Computed values

Crystal	System	Functional	Remark	C_Q(⁷¹Ga) [MHz]
amorphous form of InGaZnO4	Ga atom (bonded to 4 O; 3.96 Å from the defect) at an O vacancy holding two H (charge +2; as one H on metal and a hydroxyl; the missing O was bonded to 2 Ga and 1 Zn; nearest metals Ga at 2.0 Å, Zn at 2.1 Å, Ga at 2.5 Å, Ga at 3.1 Å and In at 3.4 Å)	LAK on r²SCAN geometries	such values missed their lab check; a learned potential made the glass; the sign means little, as η is near 1	7.1